Computed values

r²SCAN gives Cu2Ga3Al (space group P-4m2) an incompressibility of 97 GPa.